First-principles data

[HSE06] Ba1 Ge1 O9 Si3 (P-6c2), interstitial oxygen (remark: further charges may be stable): (0/2−) thermodynamic transition level above the valence band edge = 2.70 eV, (0/2−) thermodynamic transition level below the conduction band edge = 3.30 eV